With binary-encounter-Bethe (BEB) theory on Hartree-Fock orbitals with an ωB97M-V threshold, we obtain for gaseous Ru(MeCp) (name: (methylcyclopentadienyl)ruthenium) (remark: not checked against measurements; Hartree-Fock's electronic state may differ from DFT's) a maximum total electron ionization cross section σ_max of 20.7 Å² and an E(σ_max) for electron-impact ionization of 72 eV. With CCSD(T)//ωB97X-D3(BJ), we obtain for the gas-phase ion-pair formation e⁻ + iPrNH2 → (CH3)2CNH2⁺ + H⁻ + e⁻ (parent molecule: isopropylamine) (remark: not checked against measurements) a thermodynamic threshold (T = 0 K) of 8.42 eV. With hybrid DFT (HSE06), we obtain for a fluorine interstitial in monoclinic hafnium oxide (net magnetization 1 μB (q = 0), 0 μB (q = -1), metastable geometry for q = 0) (remark: such barriers missed their lab check, and real ones can be far lower) a classical barrier for electron capture at charge state 0 (configuration-coordinate diagram) of 1.12 eV. With PBE0-D3(BJ)//ωB97X-D3(BJ), we obtain for the gas-phase protolysis Rh(MeCp)(chd) + HCl → Rh(chd)Cl + MeCpH (MeCpH: 1-methylcyclopentadiene, chd: 1,3-cyclohexadiene) (remark: the same calculation in ωB97M-V missed its lab check on transition metals' reaction enthalpies) an enthalpy of reaction at 298 K of 85.8 kJ mol⁻¹.